r2SCAN meta-GGA gives 2H-SiC in P6<sub>3</sub>mc, hexagonal (remark: doubtful: it includes the strain energy of another functional's geometry) a relative total energy (P3m1 phase taken as zero) of 2.96 meV/atom.